GGA-PBE gives rhombohedral Al₂LaO₆Y (space group R32) (+0.5% [0001] uniaxial strain) an average Poisson strain of -0.088 %.
GGA-PBE predicts that rhombohedral CHf₂N (space group R-3m) (+0.5% [100] uniaxial strain) has an average Poisson strain of -0.107 %.
rev-vdW-DF2 predicts that TiMoSTe3 (space group P3m1) (-0.75% uniaxial strain along [0001]) has an average Poisson strain of 0.067 %.
GGA-PBE gives hexagonal Ba₃N (space group P6₃/mcm) (+0.5% [0001] uniaxial strain) an average Poisson strain of -0.049 %.
r2SCAN meta-GGA gives W3Mo5N8 (space group P-3m1) (-3% uniaxial strain along [1-100]) an average Poisson strain of 0.756 %.
GGA-PBE predicts that defect chalcopyrite CdGa2Te4 (space group I-4) (-1.5% uniaxial strain along [001]) has an average Poisson strain of 0.583 %.
GGA-PBEsol predicts that trigonal Co₅MnNi₄ (space group P3m1) (+1.5% [1-100] uniaxial strain) has an average Poisson strain of -0.410 %.
GGA-PBE predicts that Al3P2As (space group P3m1) (+1% uniaxial strain along [0001]) has an average Poisson strain of -0.190 %.
GGA-PBE predicts that CuS (space group P42/mmc) (+0.5% uniaxial strain along [110]) has an average Poisson strain of -0.225 %.
GGA-PBEsol gives InGaAlSb3 (space group P3m1) (+1% uniaxial strain along [1-100]) an average Poisson strain of -0.297 %.
GGA-PBE gives trigonal C₂SiTi (space group P3m1) (-0.8% [1-100] uniaxial strain) an average Poisson strain of 0.199 %.
GGA-PBEsol gives trigonal ordered Ga₀.₅Al₀.₅Bi (space group P3m1) (-3% [0001] uniaxial strain) an average Poisson strain of 0.675 %.
GGA-PBEsol predicts that trigonal Fe₈Ni₃Pt (space group P-3m1) (+0.75% [0001] uniaxial strain) has an average Poisson strain of -0.190 %.
DFT-LDA gives hexagonal C₈Rb (space group P6/mmm) (-1% [0001] uniaxial strain) an average Poisson strain of 0.021 %.
GGA-PBEsol gives CdHgSTe (space group P3m1) (-1.2% uniaxial strain along [0001]) an average Poisson strain of 0.383 %.
GGA-PBEsol gives rhombohedral Li₂NbO₆Ta (space group R3) (-2% [0001] uniaxial strain) an average Poisson strain of 0.586 %.
DFT-LDA predicts that Ga2AlN3 (space group P3m1) (-1.5% uniaxial strain along [11-20]) has an average Poisson strain of 0.376 %.
rev-vdW-DF2 predicts that trigonal Mo₃Se₂Te₆W (space group P3m1) (-3% [1-100] uniaxial strain) has an average Poisson strain of 0.646 %.
GGA-PBE predicts that MnFePd3Ni3 (space group P-4m2) (+0.5% uniaxial strain along [110]) has an average Poisson strain of -0.145 %.
GGA-PBEsol predicts that rhombohedral Ge₄SeSnTe₄ (space group R3m) (+0.75% [0001] uniaxial strain) has an average Poisson strain of -0.178 %.
GGA-PBEsol gives tetragonal Ag₃Ni (space group P4/mmm) (-1.5% [110] uniaxial strain) an average Poisson strain of 0.648 %.
GGA-PBE predicts that tetragonal CsF₁₃P₄ (space group I-4) (-2.25% [001] uniaxial strain) has an average Poisson strain of 0.880 %.
GGA-PBE gives tetragonal Mg₂N₄SiSn (space group I-4) (-0.8% [001] uniaxial strain) an average Poisson strain of 0.313 %.
PBE+D3(BJ) gives trigonal Pt₂Se₆Sn (space group P-3m1) (+1% [0001] uniaxial strain) an average Poisson strain of -0.155 %.
GGA-PBEsol predicts that YCo5 (space group P6/mmm) (-1.5% uniaxial strain along [0001]) has an average Poisson strain of 0.564 %.
PBE+D3(BJ) gives trigonal PtS₅SeSn₂ (space group P3m1) (+1% [0001] uniaxial strain) an average Poisson strain of -0.107 %.
PBE+D3(BJ) predicts that trigonal MoPtS₄ (space group P-3m1) (+2% [0001] uniaxial strain) has an average Poisson strain of -0.161 %.
GGA-PBE predicts that 2H-CSi (space group P6₃mc) (-3% [1-100] uniaxial strain) has an average Poisson strain of 0.443 %.
GGA-PBE gives trigonal C₅Si₃Ti₂ (space group P3m1) (+2.4% [1-100] uniaxial strain) an average Poisson strain of -0.508 %.
GGA-PBEsol predicts that La2MnCoSi2 (space group P-4m2) (+1.2% uniaxial strain along [110]) (remark: doubtful) has an average Poisson strain of -0.323 %.
GGA-PBE gives rhombohedral S₃SiZn (space group R3c) (+2% [0001] uniaxial strain) an average Poisson strain of -0.287 %.
GGA-PBEsol gives hexagonal BiCu (space group P6₃/mmc) (+1.2% [1-100] uniaxial strain) an average Poisson strain of -0.428 %.